First-principles data

Calculations on orthorhombic Cd2MnPN4 (space group Fmm2, no. 42) with DFT-PBEsol yield a crystal density of 6.224 g cm⁻³, an average nearest-neighbor distance ⟨dNN⟩ of 1.840 Å, an a of 6.411 Å, a unit cell dimension b of 6.411 Å, a c-axis lattice parameter of 9.524 Å and a mean Cd-site bond distance (CN = 4) of 2.213 Å. With DFT-r2SCAN, we obtain for Hf3Mo4 (space group I4/mmm) a crystal density of 12.29 g cm⁻³, an average nearest-neighbor distance ⟨dNN⟩ of 2.804 Å, an a of 3.260 Å, a c-axis lattice parameter of 23.38 Å and a mean Hf-site bond distance (CN = 8) of 2.873 Å. With DFT-r2SCAN, we obtain for orthorhombic Ru2In3Pb (space group Pmna, no. 53) a crystal density of 9.635 g cm⁻³, an average nearest-neighbor distance ⟨dNN⟩ of 2.763 Å, an a of 6.180 Å, a unit cell dimension b of 6.485 Å and a c-axis lattice parameter of 6.483 Å. Calculations on monoclinic ordered Ga0.5Al0.5As (space group C2/m, no. 12) with DFT-r2SCAN yield a crystal density of 4.377 g cm⁻³, an average nearest-neighbor distance ⟨dNN⟩ of 2.464 Å, an a of 13.58 Å, a unit cell dimension b of 4.019 Å, a c-axis lattice parameter of 6.957 Å and a ∠(a, c) of the conventional cell of 99.86 deg. With DFT-r2SCAN, we obtain for trigonal BaFeSbO6 (space group P312, no. 149) a crystal density of 5.181 g cm⁻³, an average nearest-neighbor distance ⟨dNN⟩ of 1.969 Å, an a of 5.133 Å, a c-axis lattice parameter of 5.773 Å and a mean Fe-site bond distance (CN = 6) of 1.865 Å. With DFT-r2SCAN, we obtain for Sb4Ta2O11 (space group P-1) a crystal density of 6.822 g cm⁻³, an average nearest-neighbor distance ⟨dNN⟩ of 1.980 Å, an a of 6.662 Å, a unit cell dimension b of 7.554 Å, a c-axis lattice parameter of 10.09 Å and a first-shell ⟨d⟩ at the Sb site of 2.347 Å. Calculations on tetragonal MnRhCoAl (space group P4_2/mmc, no. 131) with DFT-PBEsol yield a crystal density of 8.252 g cm⁻³ and an average nearest-neighbor distance ⟨dNN⟩ of 2.516 Å. Calculations on Co5AlCu (space group I4mm) with DFT-PBEsol yield a crystal density of 8.406 g cm⁻³, an average nearest-neighbor distance ⟨dNN⟩ of 2.425 Å, an a of 2.563 Å, a c-axis lattice parameter of 23.17 Å and a mean Al-site bond distance (CN = 12) of 2.505 Å. With DFT-PBEsol, we obtain for HgMg3S2Te2 (space group R3m) a crystal density of 4.395 g cm⁻³, an average nearest-neighbor distance ⟨dNN⟩ of 2.571 Å, an a of 4.296 Å, a c-axis lattice parameter of 42.05 Å and a mean Mg-site bond distance (CN = 4) of 2.597 Å. With DFT-PBEsol, we obtain for tetragonal VCuCd2 (space group P4/mmm, no. 123) (remark: not the ground state) a crystal density of 8.566 g cm⁻³, an average nearest-neighbor distance ⟨dNN⟩ of 2.844 Å, an a of 4.068 Å, a c-axis lattice parameter of 3.975 Å and a mean Cd-site bond distance (CN = 12) of 2.855 Å. With DFT-PBEsol, we obtain for CaHgPH (space group P63mc) a crystal density of 6.160 g cm⁻³, an average nearest-neighbor distance ⟨dNN⟩ of 2.176 Å, an a of 4.217 Å, a c-axis lattice parameter of 9.543 Å and a first-shell ⟨d⟩ at the Hg site of 1.822 Å. With DFT-HSE06, we obtain for trigonal CdZn5Se4Te2 (space group P31m, no. 157) a crystal density of 5.389 g cm⁻³, an average nearest-neighbor distance ⟨dNN⟩ of 2.516 Å, an a of 7.236 Å, a c-axis lattice parameter of 6.866 Å and a mean Cd-site bond distance (CN = 4) of 2.676 Å. With DFT-PBEsol, we obtain for monoclinic Mn2Ir (space group C2/m, no. 12) a crystal density of 14.37 g cm⁻³, a unit cell dimension b of 2.597 Å, a ∠(a, c) of the conventional cell of 104.6 deg and a mean Mn-site bond distance (CN = 13) of 2.603 Å. Calculations on monoclinic In4CdS3 (space group P2/c, no. 13) with DFT-r2SCAN yield a crystal density of 5.777 g cm⁻³, an average nearest-neighbor distance ⟨dNN⟩ of 2.767 Å, an a of 7.014 Å, a c-axis lattice parameter of 6.807 Å, a ∠(a, c) of the conventional cell of 110.4 deg and a mean Cd-site bond distance (CN = 6) of 2.975 Å. With DFT-r2SCAN, we obtain for cubic ordered Cd0.5Zn0.5Pd (space group Fm-3m, no. 225) a crystal density of 10.45 g cm⁻³, an average nearest-neighbor distance ⟨dNN⟩ of 2.722 Å, an a of 6.286 Å and a mean Cd-site bond distance (CN = 8) of 2.722 Å. Calculations on PdSn3P4 (space group Amm2) with DFT-r2SCAN yield a crystal density of 5.006 g cm⁻³ and an average nearest-neighbor distance ⟨dNN⟩ of 2.440 Å. Calculations on tetragonal Fe2Pd9Bi (space group I4/mmm, no. 139) (I4/mmm-ordered, unlike-pair fraction 67%) with DFT-r2SCAN (remark: not the ground state) yield a crystal density of 11.53 g cm⁻³, an average nearest-neighbor distance ⟨dNN⟩ of 2.744 Å, an a of 5.581 Å and a c-axis lattice parameter of 23.65 Å. With r²SCAN+rVV10, we obtain for monoclinic Hf2MoSnTe6S2 (space group P2/m, no. 10) a crystal density of 6.681 g cm⁻³, an average nearest-neighbor distance ⟨dNN⟩ of 2.682 Å, an a of 9.361 Å, a unit cell dimension b of 3.853 Å, a c-axis lattice parameter of 9.658 Å and a ∠(a, c) of the conventional cell of 90.70 deg. Calculations on hexagonal SrIn6Zn4 (space group P-6m2, no. 187) with DFT-r2SCAN yield a crystal density of 6.838 g cm⁻³, an average nearest-neighbor distance ⟨dNN⟩ of 2.892 Å, an a of 8.155 Å, a c-axis lattice parameter of 4.377 Å and a first-shell ⟨d⟩ at the In site of 3.163 Å. Calculations on rhombohedral RbZn4P3 (space group R-3m, no. 166) with DFT-PBEsol yield a crystal density of 4.550 g cm⁻³, an average nearest-neighbor distance ⟨dNN⟩ of 2.493 Å, an a of 4.003 Å, a c-axis lattice parameter of 34.71 Å and a mean Rb-site bond distance (CN = 18) of 3.695 Å. With DFT-HSE06, we obtain for rhombohedral Y3Sc3B2N8 (space group R3m, no. 160) a crystal density of 5.080 g cm⁻³, an average nearest-neighbor distance ⟨dNN⟩ of 2.192 Å, an a of 3.179 Å, a c-axis lattice parameter of 59.97 Å and a mean B-site bond distance (CN = 6) of 2.056 Å. With DFT-r2SCAN, we obtain for orthorhombic tantalum digermanide (space group Fddd, no. 70) a crystal density of 9.989 g cm⁻³, an average nearest-neighbor distance ⟨dNN⟩ of 2.652 Å, an a of 5.226 Å, a unit cell dimension b of 9.772 Å, a c-axis lattice parameter of 16.99 Å and a mean Ge-site bond distance (CN = 15) of 3.148 Å. In the lab, TaGe2 (CrSi2 type, P6222) shows a density of 11.28 g/cm³ (pycnometric). Calculations on rhombohedral MgCrIn4Se8 (space group R3m, no. 160) with DFT-PBEsol yield a crystal density of 5.501 g cm⁻³, an average nearest-neighbor distance ⟨dNN⟩ of 2.612 Å, an a of 7.961 Å, a c-axis lattice parameter of 19.26 Å and a mean Cr-site bond distance (CN = 6) of 2.570 Å. Calculations on orthorhombic Ba2Mg4CoPt (space group Amm2, no. 38) (Amm2-ordered, unlike-pair fraction 44%) with DFT-r2SCAN yield a crystal density of 4.749 g cm⁻³, an average nearest-neighbor distance ⟨dNN⟩ of 2.892 Å, an a of 8.380 Å, a unit cell dimension b of 13.24 Å and a c-axis lattice parameter of 11.84 Å.